ordered Cs₀.₅Li₀.₅GaSCl₂ (P3₁) by Boltzmann equation in the hybrid HSE06 -> relative coherence contribution to the lattice thermal conductivity at room temperature (BTE, HSE06) 53.05 %, anisotropy factor κ_lat(max)/κ_lat(min) at room temperature from the BTE with the HSE06 hybrid functional 1.07, min. principal κ_L (300 K, BTE, HSE06) 0.32 W m⁻¹ K⁻¹, average phonon linewidth-to-frequency ratio at room temperature from the Boltzmann transport equation with HSE06 5.92 %, directionally averaged HSE06 κ_L at room temperature 0.33 W m⁻¹ K⁻¹
LaBiTeO₆ (P2₁2₁2₁), temperature: 300 by DFT (r2SCAN) -> largest eigenvalue of κ_lat (r2SCAN, phonon BTE, T = 300 K) 1.45 W m⁻¹ K⁻¹, isotopically pure average lattice thermal conductivity at room temperature (r2SCAN, BTE) 1.38 W m⁻¹ K⁻¹, τ_4ph⁻¹/τ_tot⁻¹ for heat-carrying modes (r2SCAN-BTE, T = 300 K) 9.0 %, phonon MFP at 50% of cumulative κ_L at room temperature from the Boltzmann transport equation with r2SCAN 26.9 nm, a-axis lattice thermal conductivity at room temperature (r2SCAN, phonon BTE) 1.41 W m⁻¹ K⁻¹, r2SCAN lattice thermal conductivity κ_L in the b direction at room temperature from the phonon Boltzmann equation 1.28 W m⁻¹ K⁻¹
(0001) RhPt₂ surface (P3̄m1) by r2SCAN+D3 -> vacuum work function 5.3 eV
Zn₄GeO₆ (R3) by hybrid DFT (HSE06) -> net magnetic moment μ 0.0 μB per atom
(150) Ca₄MgS₅ surface (Immm) by DFT (r2SCAN) -> surface energy σ 0.5 J/m²
LiY3O3N (Pm-3m) by DFT (r2SCAN) -> photon-energy span of the optically clear window above the lowest-lying plasmon mode 0.10 eV, hyperbolic window width ΔE 0.00 eV, C* (CIE L*C*h) 44, L* colour parameter 44, a* value -15, CIELAB b* 42
(110) Y₂IrAlH₁₂ surface (I4̄2d) by DFT (r2SCAN) -> E_vac − E_VBM 6.0 eV
Ca2Ni2Cd (Immm) by DFT (r2SCAN) -> majority-minus-minority spin polarisation of the current 0.00 %, min. plasma freq. over all directions 4.08 eV, plasma frequency maximized over polarization directions 4.69 eV, product of bulk resistivity and electron mean free path 13.9 10⁻¹⁶ Ω m², ρλ figure of merit along the optimum axis 12.6 10⁻¹⁶ Ω m², ρ_0λ along the worst transport axis 17.9 10⁻¹⁶ Ω m²